formula, symmetry, system, functional, remark, result
cubic KTi2F6, Fm-3m, -, r²SCAN, -, volume per atom 14.8 Å³/atom
rhombohedral WMo3O6, R3, temperature: 300, r2SCAN+U, without scattering by spins, "maximum directional κL at room temperature from the r2SCAN+U phonon Boltzmann transport equation 27.94 W m-1 K-1; r2SCAN+U BTE mean phonon thermal conductivity at room temperature neglecting phonon-isotope scattering 19.15 W m-1 K-1; BTE-calculated LTC along the a axis at room temperature using r2SCAN+U 14.21 W m-1 K-1; r2SCAN+U phonon thermal conductivity in the b direction at room temperature from the Boltzmann transport equation 14.21 W m-1 K-1; κph ∥ c (300 K, BTE, r2SCAN with Hubbard U) 27.94 W m-1 K-1"
hexagonal K2HfTe2Cl, P63/mmc, -, r2SCAN+rVV10, -, optical transmission window width above the lowest-energy plasmon 0.00 eV; hyperbolic bandwidth 0.79 eV; C* value in CIELAB colour space 13; lightness in CIE L*a*b* colour space 52; CIELAB red–green component 10; b* (yellowness/blueness) 7
LiIn2S4, Fd-3m, -, r2SCAN+rVV10, -, a-axis plasma energy ħω_p 1.57 eV; plasma frequency for light polarized along b 1.57 eV; plasma frequency along the c axis 1.57 eV; largest principal plasma frequency 1.57 eV